First-principles data

## GeMgS₄Zn [I4̄, tetragonal]
r²SCAN results
minimum optical phonon frequency ω_min at the Γ point (imaginary modes negative): 108.3 cm⁻¹
average ε_∞: 5.032
long-wavelength refractive index n_∞ averaged over polarisation directions: 2.243
n_e − n_o: 0.079